monoclinic As8FeGa31Sb24 [Cm, no. 8]
functional: r2SCAN+rVV10
shear modulus: 36 GPa
Young's modulus: 90 GPa

cubic aluminum nitride [F-43m, no. 216]
functional: r2SCAN
shear modulus: 132 GPa
Young's modulus: 328 GPa
lab value: AlN (P63mc): shear modulus = 137 GPa (ceramic, 298 K); AlN (hexagonal, P63mc): Young's modulus = 350 GPa (ceramic)

monoclinic Ba2N3Ta [C2/c, no. 15]
functional: r2SCAN
shear modulus: 31 GPa
Young's modulus: 81 GPa

hexagonal Mn3Pt [P6_3/mmc, no. 194]
functional: r2SCAN
shear modulus: 66 GPa
Young's modulus: 167 GPa

orthorhombic NiSiTb2 [Amm2, no. 38]
functional: r2SCAN
shear modulus: 36 GPa
Young's modulus: 94 GPa

rhombohedral Ba2Co3O8 [R-3m, no. 166]
functional: r2SCAN
shear modulus: 41 GPa
Young's modulus: 110 GPa

orthorhombic Hg2MoO6Se [Pbcm, no. 57]
functional: r2SCAN
shear modulus: 23 GPa
Young's modulus: 61 GPa

hexagonal Cl9Mo2Rb3 [P6_3/mmc, no. 194]
functional: r2SCAN+U+rVV10
shear modulus: 7 GPa
Young's modulus: 19 GPa

Hf11N12 [P-1]
functional: r2SCAN
shear modulus: 176 GPa
Young's modulus: 431 GPa

orthorhombic AlDyMn [Imma, no. 74]
functional: r2SCAN
shear modulus: 52 GPa
Young's modulus: 125 GPa

dolomite calcium magnesium carbonate [R-3, no. 148]
functional: r2SCAN
shear modulus: 48 GPa
Young's modulus: 123 GPa
lab value: shear modulus = 45 GPa (dolomite), Young's modulus = 116.6 GPa (dolomite)

hexagonal GdO2Y [P6_3/mmc, no. 194]
functional: r2SCAN
shear modulus: 53 GPa
Young's modulus: 136 GPa

monoclinic AsCs2Te3 [P2_1/c, no. 14]
functional: r2SCAN+rVV10
shear modulus: 7 GPa
Young's modulus: 18 GPa

A15 AlMo3 [Pm-3n, no. 223]
functional: r2SCAN
shear modulus: 130 GPa
Young's modulus: 330 GPa

monoclinic Li4Mn3O16Ti5 [P2_1, no. 4]
functional: r2SCAN+U
shear modulus: 57 GPa
Young's modulus: 147 GPa

rhombohedral Ce3NpO8 [R-3m, no. 166]
functional: r2SCAN
shear modulus: 76 GPa
Young's modulus: 201 GPa

Heusler Ni2SnTi
functional: PBEsol
shear modulus: 42 GPa
Young's modulus: 116 GPa

orthorhombic Hf5N2Zr3 [Ibam, no. 72]
functional: r2SCAN
shear modulus: 44 GPa
Young's modulus: 120 GPa

α-lithium iridate
functional: r2SCAN
shear modulus: 67 GPa
Young's modulus: 173 GPa

monoclinic SiC6As2H18Cl4 [P2_1/c, no. 14]
functional: r2SCAN+rVV10
shear modulus: 6 GPa
Young's modulus: 14 GPa

tetragonal FeNi8 [I4/mmm, no. 139]
functional: r2SCAN
shear modulus: 108 GPa
Young's modulus: 279 GPa

trigonal Bi2S5Sr2 [P-3m1, no. 164]
functional: r2SCAN+rVV10
shear modulus: 25 GPa
Young's modulus: 61 GPa

Cs2Sn2O3 [Pnma]
functional: r2SCAN+rVV10
shear modulus: 11 GPa
Young's modulus: 27 GPa

orthorhombic Ag4Ca3Sr [Pmm2, no. 25]
functional: r2SCAN
shear modulus: 15 GPa
Young's modulus: 40 GPa

cubic AgAl4InSe8 [F-43m, no. 216]
functional: r2SCAN
shear modulus: 25 GPa
Young's modulus: 67 GPa

tetragonal AlCuGeTe4 [I-4, no. 82]
functional: r2SCAN+rVV10
shear modulus: 24 GPa
Young's modulus: 59 GPa

TaRhGe [Pnma]
functional: r2SCAN
shear modulus: 102 GPa
Young's modulus: 266 GPa

orthorhombic N8Si6Sr [Imm2, no. 44]
functional: r2SCAN
shear modulus: 109 GPa
Young's modulus: 268 GPa

scheelite-type samarium vanadate
functional: r2SCAN
shear modulus: 61 GPa
Young's modulus: 162 GPa

orthorhombic Ga9Lu3Pd2 [Immm, no. 71]
functional: r2SCAN+rVV10
shear modulus: 58 GPa
Young's modulus: 147 GPa

monoclinic As2Ba [Pc, no. 7]
functional: r2SCAN+rVV10
shear modulus: 21 GPa
Young's modulus: 53 GPa

tetragonal AsBaFMn [P4/nmm, no. 129]
functional: r2SCAN+rVV10
shear modulus: 34 GPa
Young's modulus: 84 GPa